* TbZnSbTe (No. 156), temperature: 300, doping: 20: r²SCAN's bands with HSE06's correction to the gap (with spin-orbit coupling) (remark: 4f levels left out) calculated CBM − VBM energy difference with spin-orbit interaction (negative for overlap) 0.52 eV
* YbTiN2 (No. 166): r²SCAN calculated energy gap 0.00 eV
* ordered K0.5Na0.5Cu2S2 (No. 10): r²SCAN, for the best-conducting or the mean polarisation lowest plasmon energy (best-conducting or mean polarization) 2.02 eV
* CaRh2P2 (No. 139): r²SCAN width of the photon-energy interval showing hyperbolic behaviour 0.00 eV, C*ab 7, L* 75, colour coordinate a* 2, b* 7, smallest principal plasma frequency ħω_p 2.45 eV
* LiLaTi2O6 (R3): r²SCAN+rVV10 net spin moment 0.00 μB per atom
* LaBiOS2 (P21/m): rev-vdW-DF2 E_exf per unit area 34.0 meV/Å²
* bismuth thiochloride (No. 59): a calculation of effective masses (r²SCAN on HSE06+D3's structure, without spin-orbit coupling) effective hole mass mh* along the direction of smallest mass 0.56 m₀, highest hole effective mass in any crystal direction 1.36 m₀, vertical energy spacing from the valence band edge to the next band below 0.97 eV, smallest splitting between the lowest and next conduction bands near the conduction band minimum 0.48 eV, minimum splitting between the top two valence bands near the VBM 0.82 eV
* ReAlSi (No. 12): r²SCAN+rVV10 highest hole effective mass in any crystal direction 15.9 m₀, vertical energy spacing from the valence band edge to the next band below 0.95 eV, smallest splitting between the lowest and next conduction bands near the conduction band minimum 1.32 eV, minimum splitting between the top two valence bands near the VBM 0.80 eV, average effective mass of the heavier carrier 0.46 m₀, contrast in directionality between electrons and holes 32.8
* Cs3Pb2F7 (Pc): r²SCAN, for one domain at 0 K magnitude of the longitudinal piezoelectric coefficient d33 along c 11.0 pC/N
* Cs2AuSbCl6 (No. 225): r²SCAN+rVV10 calculated energy gap 0.35 eV
* Th2SbTe5 (Amm2), wavelength: 800, thickness: 10: PBEsol, from the optical spectrum Drude plasma energy ħω_p 4.80 eV
* LiAgSn2Te3 (No. 160): r²SCAN, of the electrons alone refraction index 4.540, birefringence 0.681